Relaxed structures from a DFT study of interstitial H near the interface of SiO2 on Ge(001)

They can include metastable forms and reference structures, such as a clean host or a free molecule. Learned potentials proposed many of the starting structures, and made any amorphous part.

A periodic cell (Ge96H5O71Si30, charge +1), relaxed in HSE06:
202
Lattice="11.3532 0 0 0 11.3532 0 -0.0758 -0.4005 28.642" pbc="T T T"
O 8.094 7.863 0.058
O 5.614 11.191 0.367
O 11.138 5.813 0.52
Ge 9.825 10.125 0.602
Ge 6.813 6.868 0.733
Ge 10.259 4.329 0.859
Ge 6.66 1.094 1.036
Ge 3.634 3.684 1.042
Ge 1.99 1.843 1.095
Ge 4.491 10.026 1.064
Ge 1.106 6.8 1.158
Ge 8.158 5.173 1.915
Ge 11.245 8.672 2.126
Ge 8.43 11.27 2.249
Ge 0.049 2.732 2.312
Ge 5.636 8.324 2.347
Ge 5.415 2.684 2.375
Ge 2.695 5.465 2.415
Ge 2.853 11.301 2.375
H 8.983 6.351 2.815
Ge 9.874 1.324 3.656
Ge 6.945 4.056 3.711
Ge 4.157 6.941 3.723
Ge 7.101 9.778 3.714
Ge 1.352 9.881 3.694
Ge 10.061 7.272 3.802
Ge 4.198 1.254 3.912
Ge 1.324 4.118 3.881
Ge 8.451 2.709 5.108
Ge 5.604 5.555 5.133
Ge 2.744 8.405 5.108
Ge 11.286 11.277 5.124
Ge 11.268 5.599 5.185
Ge 8.457 8.43 5.215
Ge 5.67 11.173 5.189
Ge 2.765 2.7 5.26
Ge 1.323 1.295 6.613
Ge 7.066 1.287 6.576
Ge 4.214 4.143 6.6
Ge 9.815 4.171 6.554
Ge 1.357 7.012 6.593
Ge 7.026 6.959 6.565
Ge 4.177 9.788 6.559
Ge 9.904 9.853 6.592
Ge 8.469 -0.11 8.007
Ge 5.631 2.707 7.994
Ge 11.265 2.759 7.965
Ge 2.782 5.567 7.992
Ge 8.428 5.563 8.005
Ge 5.598 8.375 7.964
Ge 11.293 8.418 8.019
Ge 2.761 11.217 7.984
Ge 4.19 1.28 9.396
Ge 9.878 1.335 9.389
Ge 1.352 4.141 9.403
Ge 7.034 4.133 9.423
Ge 4.203 6.976 9.408
Ge 9.858 6.981 9.423
Ge 1.355 9.832 9.438
Ge 7.013 9.802 9.378
Ge 5.602 -0.147 10.81
Ge 11.282 -0.062 10.816
Ge 2.77 2.695 10.813
Ge 8.46 2.706 10.817
Ge 5.607 5.549 10.824
Ge 11.296 5.557 10.826
Ge 2.797 8.406 10.806
Ge 8.42 8.412 10.821
Ge 7.043 1.261 12.205
Ge 4.207 4.1 12.221
Ge 9.893 4.095 12.231
Ge 1.383 7.001 12.202
Ge 7.002 6.988 12.249
Ge 9.819 9.896 12.198
Ge 1.354 1.304 12.281
Ge 4.185 9.81 12.264
Ge 11.301 8.509 13.507
Ge 5.644 2.651 13.614
Ge 2.797 5.54 13.592
Ge 8.447 5.521 13.573
Ge 2.746 -0.153 13.697
Ge 8.403 -0.106 13.716
Ge 11.289 2.702 13.724
Ge 5.569 8.388 13.706
Ge 9.928 7.001 14.806
Ge 7.074 4.074 15
Ge 4.186 1.278 15.059
Ge 1.34 4.225 15.07
Ge 4.132 6.959 15.103
Ge 1.333 9.771 15.127
Ge 6.967 9.799 15.147
Ge 9.847 1.287 15.172
Ge 0.379 6.188 16.205
Ge 3.039 3.014 16.311
Ge 5.475 5.31 16.327
Ge 8.698 8.474 16.253
Ge 8.79 3.081 16.434
Ge 2.232 7.86 16.355
Ge 11.006 10.928 16.524
Ge 5.54 -0.104 16.552
H 9.867 4.157 16.574
O 9.93 9.575 16.821
O 4.215 4.207 16.882
O 6.659 0.988 17.366
O 8.275 7.637 17.731
O 2.434 2.337 17.835
O 6.453 5.701 17.756
O 10.874 6.045 17.756
H 2.532 8.185 17.816
O 4.613 10.45 17.851
O 8.37 2.729 18.12
O 5.726 8.119 18.115
O 11.283 0 18.223
Si 6.943 7.089 18.431
Si 7.057 1.933 18.62
O 1.29 4.518 18.73
Si 5.187 9.393 18.945
O 5.874 2.949 18.991
Si 2.22 3.271 19.133
Si 0.162 5.582 19.162
O 8.969 10.566 19.377
Si 10.57 10.737 19.548
O 3.577 3.909 19.69
O 6.419 10.005 19.76
O 0.825 6.868 19.886
O 11.108 9.257 19.887
O 7.314 1.098 19.968
O 7.285 7.01 20.026
O 4.077 8.873 19.977
Si 5.09 3.724 20.145
O 10.414 4.881 20.09
Si 7.651 10.902 20.235
O 1.591 2.417 20.349
O 5.63 5.197 20.428
O 10.871 0.367 20.792
Si 0.526 8.185 20.774
Si 6.907 5.866 21.113
O 9.57 2.618 21.226
Si 9.594 4.231 21.308
O 8.093 4.79 21.253
O 1.889 8.87 21.314
Si 3.426 8.387 21.363
O 3.394 6.765 21.495
O 5.152 2.983 21.582
O 7.871 10.649 21.807
Si 10.463 1.447 21.912
Si 1.631 2.901 21.897
O 1.696 4.545 21.851
O 11.086 7.686 22.102
Si 2.688 5.685 22.484
O 0.382 2.171 22.59
O 6.503 6.386 22.601
O 4.214 9.071 22.601
O 2.908 2.418 22.739
O 10.325 4.62 22.704
Si 4.269 3.266 22.909
O 9.686 0.675 23.104
Si 8.202 0.062 23.188
O 3.883 4.824 23.167
O 7.195 1.298 23.431
O 1.783 6.573 23.491
O 4.883 0.134 23.565
Si 0.385 7.403 23.561
Si 4.373 9.999 23.913
O 8.339 5.357 24.116
Si 7.069 6.32 24.119
Si 5.805 1.269 24.239
O 5.101 2.712 24.155
Si 9.924 5.161 24.159
O 0.64 8.836 24.248
O 10.697 6.547 24.444
O 7.991 10.363 24.396
O 7.538 7.799 24.521
O 2.93 10.178 24.599
O 5.508 9.385 24.906
Si 7.106 9.225 25.117
O 6.126 5.708 25.309
Si 1.653 9.504 25.292
O 10.21 4.143 25.387
O 6.082 1.014 25.823
O 8.282 2.451 26.085
O 0.824 10.583 26.182
O 2.228 8.334 26.253
Si 9.192 3.705 26.559
Si 6.514 4.992 26.719
H 9.601 7.76 26.692
O 7.513 9.218 26.7
Si 6.856 2.073 26.765
O 5.992 3.461 26.844
O 8.142 4.92 26.927
Si 8.634 8.438 27.576
Si 2.407 8.333 27.843
Si 0.81 10.861 27.774
O 9.987 3.268 27.892
O 5.882 5.835 27.963
O 1.666 0.844 28.076
O 7.169 1.509 28.234
H 3.937 3.636 28.253
O 3.908 8.717 28.278
O 1.956 6.892 28.384
O 10.734 -0.321 28.508
O 1.449 9.512 28.471

A periodic cell (Ge96H5O71Si30, net moment 1 μB), relaxed in HSE06:
202
Lattice="11.3532 0 0 0 11.3532 0 -0.0758 -0.4005 28.642" pbc="T T T"
O 11.286 5.738 0.403
O 5.609 11.234 0.402
Ge 9.804 10.188 0.575
Ge 6.832 6.882 0.733
Ge 10.23 4.416 0.902
Ge 6.661 1.139 1.056
Ge 1.969 1.868 1.109
Ge 3.615 3.715 1.071
Ge 4.476 10.064 1.068
Ge 1.09 6.835 1.157
Ge 8.313 5.485 2.075
Ge 11.135 8.69 2.066
Ge 0.025 2.766 2.316
Ge 5.63 8.347 2.319
Ge 8.422 11.295 2.26
Ge 5.432 2.742 2.388
Ge 2.67 5.495 2.45
Ge 2.824 11.31 2.384
Ge 9.518 7.286 3.278
Ge 9.878 1.334 3.665
Ge 7.007 4.132 3.671
Ge 4.176 6.95 3.722
Ge 1.295 9.848 3.653
Ge 7.072 9.797 3.708
Ge 4.224 1.253 3.897
Ge 1.38 4.052 3.911
H 10.609 6.292 4.203
Ge 8.447 2.724 5.101
Ge 5.617 5.544 5.127
Ge 2.728 8.396 5.088
Ge 8.436 8.397 5.13
Ge 11.284 11.261 5.112
Ge 5.662 11.182 5.184
Ge 2.809 2.653 5.265
Ge 0.078 5.405 5.38
Ge 7.035 6.953 6.544
Ge 4.171 9.777 6.544
Ge 9.901 9.794 6.533
Ge 1.332 1.267 6.607
Ge 7.073 1.282 6.567
Ge 4.231 4.127 6.596
Ge 9.822 4.094 6.62
Ge 1.413 6.992 6.636
Ge 5.646 2.694 7.995
Ge 11.274 2.693 8.001
Ge 2.825 5.548 8.017
Ge 8.435 5.553 8
Ge 5.604 8.359 7.95
Ge 11.296 8.394 8.005
Ge 2.767 11.194 7.984
Ge 8.482 11.201 7.968
Ge 4.198 1.263 9.389
Ge 9.884 1.267 9.398
Ge 1.366 4.117 9.399
Ge 7.049 4.118 9.424
Ge 4.239 6.955 9.424
Ge 9.867 6.961 9.42
Ge 1.36 9.805 9.432
Ge 7.019 9.786 9.362
Ge 11.291 -0.107 10.829
Ge 2.781 2.675 10.814
Ge 8.473 2.674 10.805
Ge 5.634 5.53 10.839
Ge 11.306 5.533 10.819
Ge 2.808 8.38 10.801
Ge 8.425 8.394 10.813
Ge 5.612 11.188 10.802
Ge 7.049 1.243 12.201
Ge 4.217 4.082 12.221
Ge 9.904 4.067 12.222
Ge 1.392 6.976 12.198
Ge 9.824 9.863 12.205
Ge 1.361 1.28 12.277
Ge 7.02 6.972 12.258
Ge 4.194 9.79 12.256
Ge 11.306 8.475 13.51
Ge 5.652 2.634 13.614
Ge 2.804 5.52 13.594
Ge 8.463 5.497 13.57
Ge 2.753 -0.177 13.69
Ge 8.41 -0.126 13.711
Ge 11.298 2.679 13.722
Ge 5.577 8.373 13.707
Ge 9.937 6.972 14.816
Ge 7.086 4.056 14.998
Ge 4.187 1.26 15.051
Ge 1.345 4.205 15.072
Ge 4.14 6.94 15.104
Ge 1.343 9.744 15.12
Ge 6.977 9.784 15.149
Ge 9.854 1.262 15.167
Ge 0.384 6.165 16.215
Ge 3.047 2.996 16.309
Ge 5.489 5.295 16.327
Ge 8.704 8.453 16.255
Ge 8.799 3.058 16.43
Ge 2.239 7.837 16.359
Ge 5.544 -0.113 16.54
Ge 11.016 10.901 16.512
H 9.883 4.127 16.577
O 9.942 9.548 16.827
O 4.23 4.185 16.873
O 6.636 0.997 17.37
O 8.273 7.627 17.741
O 2.443 2.336 17.844
O 6.452 5.686 17.771
O 10.867 6.031 17.766
H 2.539 8.168 17.818
O 4.61 10.436 17.835
O 8.373 2.717 18.12
O 5.722 8.102 18.119
O 11.298 -0.024 18.213
Si 6.942 7.076 18.44
Si 7.049 1.94 18.618
O 1.264 4.499 18.754
Si 5.182 9.385 18.931
O 5.882 2.971 18.997
Si 2.231 3.274 19.137
Si 0.151 5.581 19.176
O 8.961 10.585 19.345
Si 10.563 10.737 19.534
O 3.581 3.954 19.66
O 6.415 10 19.744
O 0.82 6.873 19.885
O 11.074 9.254 19.904
O 7.295 1.099 19.966
O 7.282 7.009 20.038
O 4.064 8.876 19.96
Si 5.083 3.741 20.143
O 10.405 4.905 20.126
Si 7.645 10.903 20.213
O 1.643 2.408 20.366
O 5.628 5.204 20.462
O 10.863 0.382 20.767
Si 0.512 8.185 20.778
Si 6.905 5.878 21.141
O 9.565 2.629 21.224
Si 9.589 4.241 21.339
O 8.088 4.799 21.285
O 1.876 8.882 21.302
Si 3.413 8.4 21.35
O 3.382 6.778 21.491
O 5.107 2.974 21.567
O 7.88 10.642 21.779
Si 10.458 1.451 21.896
Si 1.636 2.905 21.909
O 1.696 4.55 21.852
O 11.084 7.678 22.109
Si 2.684 5.696 22.484
O 0.377 2.171 22.576
O 6.504 6.407 22.625
O 4.205 9.097 22.573
O 10.316 4.603 22.743
O 2.893 2.436 22.789
Si 4.263 3.278 22.915
O 9.684 0.673 23.084
Si 8.198 0.063 23.16
O 3.887 4.84 23.16
O 7.189 1.299 23.391
O 4.867 0.159 23.548
O 1.782 6.58 23.495
Si 0.381 7.406 23.573
Si 4.359 10.021 23.891
O 5.123 2.732 24.142
O 8.336 5.374 24.134
Si 5.81 1.279 24.222
Si 9.917 5.161 24.198
Si 7.06 6.33 24.151
O 0.63 8.846 24.246
O 7.981 10.364 24.359
O 10.7 6.547 24.457
O 7.524 7.81 24.556
O 2.916 10.183 24.574
O 5.492 9.402 24.875
Si 7.086 9.252 25.111
O 6.107 5.714 25.325
Si 1.642 9.522 25.29
O 10.203 4.156 25.434
O 6.094 1.013 25.798
O 8.28 2.459 26.083
O 0.833 10.629 26.156
O 2.204 8.353 26.257
Si 9.171 3.712 26.602
H 9.599 7.912 26.641
Si 6.49 4.989 26.741
O 7.476 9.312 26.686
Si 6.853 2.071 26.76
O 5.977 3.451 26.827
O 8.118 4.93 26.924
Si 8.605 8.521 27.55
Si 2.41 8.391 27.849
Si 0.796 10.909 27.753
O 9.905 3.278 27.964
O 5.858 5.802 27.997
O 1.655 0.883 28.076
O 7.163 1.495 28.218
O 3.909 8.827 28.23
H 3.91 3.661 28.277
O 10.696 -0.272 28.43
O 2.025 6.957 28.446
O 1.427 9.56 28.451
O 7.979 7.453 28.562

A periodic cell (Ge96H5O71Si30, charge -1), relaxed in HSE06:
202
Lattice="11.3532 0 0 0 11.3532 0 -0.0758 -0.4005 28.642" pbc="T T T"
O 8.11 7.81 0.101
O 11.157 5.854 0.503
O 5.618 11.171 0.461
Ge 6.875 6.692 0.72
Ge 9.815 10.104 0.673
Ge 10.143 4.44 0.842
Ge 6.635 1.122 1.094
Ge 3.644 3.657 1.123
Ge 4.513 9.988 1.141
Ge 1.959 1.847 1.16
Ge 1.093 6.813 1.21
Ge 7.702 4.444 1.281
Ge 11.196 8.635 2.226
Ge 0.002 2.817 2.289
Ge 5.705 8.244 2.331
Ge 8.424 11.3 2.289
Ge 2.833 11.275 2.413
Ge 5.413 2.689 2.498
Ge 2.69 5.466 2.458
H 8.992 6.239 2.945
Ge 7.021 4.161 3.644
Ge 9.887 1.367 3.668
Ge 4.176 6.95 3.743
Ge 7.094 9.769 3.728
Ge 1.325 9.876 3.713
Ge 9.928 7.162 3.76
Ge 1.3 4.123 3.911
Ge 4.159 1.232 3.954
Ge 11.276 -0.058 5.136
Ge 8.43 2.755 5.091
Ge 5.636 5.558 5.134
Ge 2.739 8.407 5.115
Ge 11.256 5.643 5.188
Ge 8.481 8.439 5.221
Ge 5.663 11.168 5.204
Ge 2.749 2.709 5.285
Ge 9.822 4.186 6.548
Ge 1.311 1.307 6.634
Ge 7.071 1.307 6.563
Ge 4.222 4.161 6.596
Ge 1.355 7.01 6.601
Ge 7.024 6.992 6.567
Ge 4.172 9.788 6.573
Ge 9.892 9.868 6.601
Ge 8.463 -0.092 8.007
Ge 5.629 2.714 7.987
Ge 11.252 2.775 7.975
Ge 2.783 5.574 7.995
Ge 8.426 5.578 7.995
Ge 5.596 8.384 7.979
Ge 11.291 8.429 8.017
Ge 2.759 11.225 7.99
Ge 4.191 1.291 9.395
Ge 9.87 1.348 9.395
Ge 7.034 4.145 9.414
Ge 1.351 4.152 9.406
Ge 4.2 6.982 9.413
Ge 9.855 6.991 9.419
Ge 1.35 9.841 9.44
Ge 7.01 9.819 9.382
Ge 5.6 -0.135 10.813
Ge 11.278 -0.051 10.816
Ge 2.768 2.704 10.813
Ge 8.455 2.722 10.816
Ge 5.608 5.555 10.822
Ge 11.29 5.568 10.824
Ge 2.794 8.416 10.806
Ge 8.418 8.422 10.818
Ge 7.042 1.274 12.204
Ge 4.207 4.107 12.219
Ge 9.889 4.107 12.231
Ge 1.38 7.011 12.197
Ge 7.002 6.995 12.244
Ge 9.816 9.907 12.196
Ge 1.353 1.314 12.281
Ge 4.181 9.82 12.262
Ge 11.302 8.521 13.502
Ge 5.643 2.659 13.614
Ge 8.443 5.532 13.575
Ge 2.794 5.551 13.585
Ge 2.744 -0.143 13.698
Ge 8.403 -0.092 13.715
Ge 11.285 2.711 13.721
Ge 5.566 8.394 13.697
Ge 9.93 7.014 14.801
Ge 7.072 4.079 15
Ge 4.187 1.287 15.061
Ge 1.337 4.235 15.062
Ge 4.13 6.967 15.095
Ge 1.332 9.781 15.127
Ge 6.963 9.806 15.136
Ge 9.85 1.297 15.176
Ge 0.382 6.202 16.194
Ge 8.7 8.493 16.239
Ge 3.038 3.027 16.302
Ge 5.467 5.314 16.315
Ge 2.234 7.87 16.35
Ge 8.787 3.087 16.438
Ge 5.541 -0.105 16.548
Ge 11.009 10.937 16.527
H 9.859 4.168 16.595
O 9.914 9.601 16.839
O 4.209 4.216 16.898
O 6.678 0.967 17.374
O 6.454 5.71 17.741
O 8.268 7.656 17.718
O 2.419 2.348 17.828
O 10.882 6.076 17.755
H 2.526 8.185 17.816
O 4.617 10.463 17.868
O 8.371 2.726 18.131
O 5.713 8.122 18.119
O 11.296 -0.005 18.236
Si 6.941 7.097 18.413
Si 7.062 1.922 18.62
O 1.319 4.559 18.718
O 5.866 2.93 18.975
Si 5.191 9.4 18.952
Si 2.21 3.283 19.121
Si 0.164 5.594 19.152
O 8.976 10.578 19.384
Si 10.577 10.74 19.558
O 3.572 3.88 19.709
O 6.433 9.998 19.764
O 0.805 6.867 19.917
O 11.104 9.258 19.91
O 7.309 1.096 19.978
O 10.415 4.847 20.044
O 7.291 7.012 20.005
O 4.088 8.89 19.997
Si 5.096 3.715 20.131
Si 7.658 10.901 20.245
O 1.539 2.446 20.327
O 5.633 5.194 20.386
O 10.878 0.365 20.807
Si 0.524 8.19 20.8
Si 6.908 5.861 21.081
O 9.565 2.609 21.227
O 8.093 4.78 21.205
Si 9.595 4.225 21.276
O 1.896 8.875 21.318
Si 3.432 8.389 21.378
O 3.396 6.765 21.481
O 5.184 2.989 21.573
O 1.689 4.556 21.848
O 7.884 10.637 21.813
Si 10.46 1.445 21.924
Si 1.617 2.913 21.879
O 11.096 7.707 22.137
Si 2.692 5.688 22.477
O 0.382 2.176 22.591
O 10.345 4.641 22.648
O 6.498 6.389 22.557
O 4.212 9.053 22.627
O 2.915 2.416 22.678
Si 4.275 3.26 22.885
O 9.681 0.672 23.113
O 3.886 4.816 23.143
Si 8.199 0.048 23.204
O 7.183 1.282 23.414
O 1.805 6.584 23.49
O 4.873 0.117 23.562
Si 0.4 7.402 23.593
Si 4.373 9.985 23.944
O 8.361 5.383 24.022
O 5.083 2.695 24.135
Si 9.932 5.143 24.121
Si 7.069 6.31 24.078
Si 5.796 1.256 24.235
O 0.65 8.824 24.295
O 10.726 6.509 24.448
O 7.988 10.348 24.408
O 7.515 7.792 24.497
O 2.93 10.16 24.624
O 5.514 9.384 24.93
Si 7.112 9.204 25.149
O 6.128 5.637 25.217
O 10.189 4.069 25.291
Si 1.659 9.495 25.351
O 6.077 1.01 25.804
O 8.305 2.401 26.12
O 0.837 10.589 26.219
O 2.234 8.325 26.302
Si 9.224 3.674 26.538
Si 6.525 4.988 26.671
H 9.624 7.763 26.749
O 7.531 9.171 26.716
Si 6.861 2.044 26.78
O 6.016 3.448 26.827
O 8.164 4.907 26.823
Si 8.639 8.406 27.645
O 10.102 3.339 27.831
O 5.913 5.939 27.823
Si 0.798 10.861 27.823
Si 2.421 8.344 27.902
O 1.644 0.846 28.128
O 7.12 1.367 28.194
H 3.967 3.616 28.339
O 3.915 8.764 28.3
O 10.707 -0.35 28.521
O 1.993 6.909 28.459
O 1.441 9.513 28.503

A periodic cell (Ge96H5O71Si30, charge -1), relaxed in HSE06:
202
Lattice="11.3532 0 0 0 11.3532 0 -0.0758 -0.4005 28.642" pbc="T T T"
O 0.005 5.694 0.321
O 5.621 11.261 0.316
Ge 9.825 10.102 0.671
Ge 6.939 6.861 0.815
Ge 10.287 4.393 0.864
Ge 6.686 1.114 1.04
Ge 4.527 10.069 1.014
Ge 1.993 1.838 1.126
Ge 3.639 3.682 1.071
Ge 1.131 6.777 1.142
Ge 8.453 5.444 2.154
Ge 11.171 8.559 2.174
Ge 0.051 2.75 2.303
Ge 5.637 8.356 2.298
Ge 8.423 11.271 2.289
Ge 5.447 2.693 2.38
Ge 2.672 5.448 2.446
Ge 2.864 11.283 2.373
Ge 7.082 4.019 3.617
Ge 9.814 7.007 3.604
Ge 9.904 1.318 3.664
H 6.914 6.82 3.742
Ge 4.114 6.991 3.662
Ge 1.324 9.841 3.655
Ge 7.081 9.768 3.732
Ge 4.194 1.269 3.913
Ge 1.324 4.083 3.921
Ge 5.993 5.883 4.736
Ge 8.461 2.672 5.117
Ge 11.227 5.614 5.122
Ge 2.707 8.392 5.097
Ge 11.315 11.264 5.107
Ge 8.497 8.382 5.162
Ge 5.666 11.181 5.185
Ge 2.828 2.744 5.314
Ge 4.388 4.304 6.425
Ge 9.829 4.163 6.532
Ge 4.167 9.774 6.535
Ge 9.913 9.827 6.535
Ge 1.352 1.296 6.583
Ge 7.051 1.282 6.59
Ge 1.333 6.969 6.572
Ge 7.075 6.997 6.605
Ge 5.579 2.737 7.933
Ge 11.27 2.74 7.943
Ge 2.804 5.503 7.909
Ge 8.43 5.531 8.007
Ge 5.577 8.36 7.963
Ge 11.287 8.4 7.989
Ge 2.761 11.204 7.97
Ge 8.471 11.208 7.97
Ge 4.2 1.276 9.366
Ge 9.872 1.311 9.358
Ge 1.361 4.136 9.368
Ge 7.015 4.096 9.4
Ge 4.162 6.941 9.372
Ge 9.859 6.963 9.407
Ge 1.349 9.812 9.414
Ge 7.006 9.788 9.36
Ge 11.274 -0.081 10.792
Ge 2.764 2.679 10.783
Ge 8.453 2.683 10.794
Ge 5.594 5.534 10.792
Ge 11.298 5.536 10.804
Ge 2.787 8.384 10.788
Ge 8.41 8.39 10.8
Ge 5.598 11.197 10.791
Ge 7.036 1.247 12.193
Ge 4.197 4.085 12.197
Ge 9.886 4.077 12.208
Ge 1.373 6.983 12.19
Ge 6.986 6.969 12.227
Ge 4.18 9.792 12.242
Ge 9.808 9.877 12.175
Ge 1.347 1.29 12.255
Ge 11.283 8.488 13.493
Ge 5.634 2.643 13.6
Ge 2.791 5.523 13.58
Ge 8.435 5.505 13.551
Ge 2.734 -0.17 13.672
Ge 8.394 -0.126 13.699
Ge 11.281 2.683 13.705
Ge 5.56 8.371 13.693
Ge 9.908 6.984 14.801
Ge 4.169 1.265 15.039
Ge 7.065 4.066 14.99
Ge 1.328 4.209 15.058
Ge 4.125 6.941 15.094
Ge 1.323 9.751 15.104
Ge 6.958 9.784 15.14
Ge 9.84 1.264 15.154
Ge 0.366 6.173 16.192
Ge 3.031 3.002 16.3
Ge 5.471 5.299 16.33
Ge 2.221 7.844 16.337
Ge 8.681 8.456 16.259
Ge 8.781 3.06 16.412
Ge 5.522 -0.113 16.535
Ge 10.996 10.9 16.505
H 9.865 4.13 16.566
O 9.916 9.554 16.839
O 4.216 4.183 16.882
O 6.612 0.994 17.379
O 2.429 2.344 17.843
O 6.425 5.689 17.787
O 10.866 6.047 17.759
O 8.243 7.636 17.752
H 2.511 8.17 17.802
O 4.593 10.441 17.844
O 8.359 2.718 18.108
O 5.689 8.1 18.142
O 11.285 -0.022 18.21
Si 6.915 7.079 18.453
Si 7.042 1.94 18.616
O 1.265 4.514 18.758
Si 5.165 9.395 18.943
O 5.881 2.972 19.014
Si 2.223 3.281 19.134
Si 0.146 5.594 19.166
O 8.956 10.576 19.356
Si 10.557 10.741 19.533
O 3.575 3.946 19.674
O 6.409 10.009 19.742
O 0.814 6.881 19.89
O 11.08 9.264 19.914
O 7.301 1.103 19.966
O 4.063 8.903 19.999
O 10.394 4.916 20.11
O 7.253 7.014 20.056
Si 5.076 3.736 20.158
Si 7.64 10.905 20.217
O 1.625 2.417 20.362
O 5.614 5.199 20.491
O 10.851 0.392 20.765
Si 0.509 8.19 20.787
O 9.557 2.644 21.217
Si 6.89 5.882 21.163
Si 9.584 4.256 21.328
O 8.082 4.811 21.287
O 1.871 8.882 21.323
Si 3.41 8.406 21.38
O 3.383 6.782 21.504
O 5.1 2.965 21.581
O 7.865 10.643 21.786
Si 10.442 1.462 21.892
Si 1.623 2.91 21.906
O 1.692 4.554 21.853
O 11.078 7.681 22.115
Si 2.681 5.696 22.491
O 0.363 2.179 22.574
O 4.188 9.087 22.622
O 10.318 4.623 22.726
O 6.495 6.393 22.657
O 2.878 2.434 22.786
Si 4.251 3.269 22.926
O 9.662 0.688 23.078
Si 8.181 0.065 23.166
O 3.877 4.833 23.169
O 7.162 1.294 23.394
O 1.777 6.581 23.498
O 4.847 0.146 23.591
Si 0.377 7.409 23.579
Si 4.353 10.006 23.946
O 8.341 5.367 24.139
Si 5.797 1.272 24.248
O 5.098 2.72 24.16
Si 9.922 5.157 24.192
Si 7.069 6.329 24.183
O 0.629 8.849 24.247
O 7.979 10.369 24.37
O 10.698 6.546 24.46
O 7.542 7.815 24.556
O 2.915 10.165 24.64
O 5.507 9.393 24.91
Si 7.106 9.248 25.139
Si 1.624 9.498 25.329
O 10.228 4.129 25.4
O 6.143 5.733 25.39
O 6.106 1.01 25.816
O 8.308 2.436 26.061
O 0.8 10.582 26.208
O 2.169 8.303 26.269
Si 9.215 3.678 26.585
H 9.658 7.941 26.646
O 7.522 9.296 26.705
Si 6.891 2.063 26.769
O 6.02 3.444 26.83
Si 6.548 4.98 26.793
O 8.177 4.902 26.921
Si 8.659 8.51 27.576
Si 0.797 10.857 27.813
O 9.964 3.23 27.927
Si 2.437 8.361 27.857
O 1.654 0.84 28.094
O 5.952 5.74 28.093
O 7.222 1.499 28.223
O 3.933 8.851 28.167
H 3.911 3.642 28.274
O 10.724 -0.342 28.545
O 2.109 6.925 28.471
O 8.046 7.397 28.544
O 1.443 9.505 28.482
